Calculated properties

CuCoS₂ (11-20) surface in R-3m, 14.9 Å thick film / r²SCAN / ⟨d_NN⟩: 2.158 Å / extent of the slab's atomic coordinates along the surface normal: 13.38 Å / closest atom–atom distance: 2.127 Å
YCuPb in P63mc, (10-10) surface, 7.9 Å film / r²SCAN / ⟨d_NN⟩: 2.777 Å / extent of the slab's atomic coordinates along the surface normal: 6.955 Å / closest atom–atom distance: 2.679 Å
Pd₂AuSn₄ (10-11) surface in R-3m, 11.2 Å thick film / r²SCAN / ⟨d_NN⟩: 2.724 Å / extent of the slab's atomic coordinates along the surface normal: 9.619 Å / closest atom–atom distance: 2.671 Å
LaAuAgGe₂ (100) surface in I-4m2, 4.4 Å thick film / r²SCAN / ⟨d_NN⟩: 2.707 Å / extent of the slab's atomic coordinates along the surface normal: 3.061 Å / closest atom–atom distance: 2.572 Å
Ag2InGaSe2Te2 in C2, (100) surface, 6.2 Å film / HSE06 / ⟨d_NN⟩: 2.517 Å / extent of the slab's atomic coordinates along the surface normal: 6.453 Å / closest atom–atom distance: 2.398 Å
HfPtGe (10-10) surface in P-62m, 17.4 Å thick film / r²SCAN / ⟨d_NN⟩: 2.601 Å / extent of the slab's atomic coordinates along the surface normal: 16.20 Å / closest atom–atom distance: 2.479 Å
RuCoNi₂ (11-20) surface in P-6m2, 3.8 Å thick film / PBEsol / ⟨d_NN⟩: 2.331 Å / extent of the slab's atomic coordinates along the surface normal: 2.409 Å / closest atom–atom distance: 2.195 Å
AISe (11-20) surface in R3m, 4.3 Å thick film / r²SCAN / ⟨d_NN⟩: 2.538 Å / extent of the slab's atomic coordinates along the surface normal: 3.138 Å / closest atom–atom distance: 2.528 Å
Mn₂Ag₂AlS₆, film with its surfaces parallel to the (010) planes, ~10 Å thick, indexed on the ordered crystal's axes, outermost S replaced by Te / PBEsol / ⟨d_NN⟩: 2.339 Å / thickness excluding van der Waals radii: 9.607 Å / first-neighbor distance from a substitutional site to the film's host atoms: 2.491 Å
BaNiGe (100) surface in Pnma, 11.7 Å thick film / r²SCAN / ⟨d_NN⟩: 2.577 Å / extent of the slab's atomic coordinates along the surface normal: 10.54 Å / closest atom–atom distance: 2.276 Å
La₂Al₂Se, film with its surfaces parallel to the (11-20) planes, ~9 Å thick, indexed on the ordered crystal's axes, outermost La replaced by Y / PBEsol / ⟨d_NN⟩: 2.775 Å / thickness excluding van der Waals radii: 6.731 Å / first-neighbor distance from a substitutional site to the film's host atoms: 2.890 Å
Hf₃Rh₂NiGa₃ (10-10) surface in P-62m, 18.4 Å thick film / r²SCAN / ⟨d_NN⟩: 2.593 Å / extent of the slab's atomic coordinates along the surface normal: 16.71 Å / closest atom–atom distance: 2.467 Å
ZnNbF₆ (11-20) surface in R-3, 10.5 Å thick film / r²SCAN / ⟨d_NN⟩: 1.943 Å / extent of the slab's atomic coordinates along the surface normal: 9.691 Å / closest atom–atom distance: 1.851 Å
VIr₂Al₈ (001) surface in Immm, 11.1 Å thick film / r²SCAN / ⟨d_NN⟩: 2.529 Å / extent of the slab's atomic coordinates along the surface normal: 9.567 Å / closest atom–atom distance: 2.456 Å
WMoCrC3 in P3m1, (11-20) surface, 8.5 Å film / r²SCAN / ⟨d_NN⟩: 2.044 Å / extent of the slab's atomic coordinates along the surface normal: 7.071 Å / closest atom–atom distance: 1.886 Å
ScZn₂Ga₂ (100) surface in I4/mmm, 5.9 Å thick film / r²SCAN / ⟨d_NN⟩: 2.587 Å / extent of the slab's atomic coordinates along the surface normal: 4.423 Å / closest atom–atom distance: 2.465 Å
PdCuSn₂ (11-20) surface in P-3m1, 8.2 Å thick film / r²SCAN / ⟨d_NN⟩: 2.646 Å / extent of the slab's atomic coordinates along the surface normal: 6.084 Å / closest atom–atom distance: 2.627 Å
CrRh₄ (110) surface in I4/m, 12.6 Å thick film / PBEsol / ⟨d_NN⟩: 2.567 Å / extent of the slab's atomic coordinates along the surface normal: 11.43 Å / closest atom–atom distance: 2.512 Å
Y₂HfO₅ (001) surface in Cmcm, 10.8 Å thick film / r²SCAN / ⟨d_NN⟩: 2.088 Å / extent of the slab's atomic coordinates along the surface normal: 8.758 Å / closest atom–atom distance: 1.952 Å
ScNbGe, film with its surfaces parallel to the (001) planes, ~7 Å thick, indexed on the ordered crystal's axes, outermost Sc replaced by Sb / PBEsol / ⟨d_NN⟩: 2.753 Å / thickness excluding van der Waals radii: 4.766 Å / first-neighbor distance from a substitutional site to the film's host atoms: 2.760 Å
Sn₂TeS₆ in P-31m, 2D form, layer count 2 / HSE06+D3 / ⟨d_NN⟩: 2.571 Å / thickness excluding van der Waals radii: 9.088 Å / mean interlayer distance: 6.145 Å
SrCa₄S₅ (100) surface in C2/m, 17.5 Å thick film / HSE06 / ⟨d_NN⟩: 2.761 Å / extent of the slab's atomic coordinates along the surface normal: 16.36 Å / closest atom–atom distance: 2.609 Å
MnAu₂Ag (100) surface in I-4m2, 4.0 Å thick film / r²SCAN / ⟨d_NN⟩: 2.758 Å / extent of the slab's atomic coordinates along the surface normal: 2.489 Å / closest atom–atom distance: 2.738 Å
YSc₂Ir₃ (110) surface in P4/mmm, 6.8 Å thick film / r²SCAN / ⟨d_NN⟩: 2.764 Å / extent of the slab's atomic coordinates along the surface normal: 5.121 Å / closest atom–atom distance: 2.677 Å